CrCaO4 [I41/amd], Mn_Ca, at the allowed chemical potentials that minimize its formation energy by r²SCAN with HSE06 band edges → E_f(q = +1, E_F = E_VBM) -0.34 eV, E_f(q = 0, E_F = E_VBM) 1.64 eV